Simulation summary

TlBiCl6 (C2/m) was studied in G0W0@r²SCAN, where its calculated band gap by G0W0 equals 3.02 eV.

the O-bridged dimer H3CO–Si–O–Si(CH2)–OH (strain ε = +1.5%) was studied in PBE, where its strain and crowding energy equals 0.85 eV per dimer and its ionisation energy equals 3.44 eV.

Within VASP (mBJ), 20 µm of 3C-Al3InN4, doped to 2e15 cm⁻³ is found to have a breakdown voltage of 5150 V, a peak field at breakdown of 2.97 MV/cm, a log10 of the tunnelling current at breakdown of -13.5 A/cm², a field at which electrons ionise 10⁴ times per cm of 3.47 MV/cm and an electrons' drift velocity at breakdown of 0.959 10⁷ cm/s.

Lu2Te3 (Cmc2_1) was studied in r²SCAN+rVV10, where its calculated band gap equals 0.91 eV.

a LiPdIn2(111) slab (Fm-3m) was studied in r²SCAN+rVV10, where its work function equals 3.56 eV.

Sr in 600 nm of Ga19In17N36, doped to 1e17 cm⁻³ was studied in HSE06 multiphonon and radiative capture in SRH statistics, where its log10 of the SRH lifetime equals -9.23 s.

Sb2Se2S (R-3m) was studied in r²SCAN+rVV10, where its calculated band gap of a free layer equals 0.79 eV.

La3Lu3Se7S2 (P2_1/m) was studied in r2SCAN, where its formation energy equals -2.27 eV per atom.

CuI (Pnma) was studied in HSE06+D3, where its formation energy equals -0.21 eV per atom. In the lab, CuI (cubic, F-43m) shows a formation enthalpy of -68 kJ/mol, or -0.352 eV/atom (298 K).

Within our DFT code (r²SCAN), as-grown Ge:Ga (Ga concentration 10^20 cm⁻³, growth at 800 °C) is found to have a log10 of the holes per cm³ of 20.00, an acceptor level of 0.00847 eV and a supersaturation of -0.641 eV.

Within r2SCAN, TiN: the TiN(001) surface with 1 O and 2 H added, and 1 Ti removed, structure e525e0 is found to have an energy from the start of -0.59 eV.

BiCdSbO6 (P312) was studied in r2SCAN (remark: no self-trapped carrier was found), where its electron self-trapping energy equals 0.00 eV.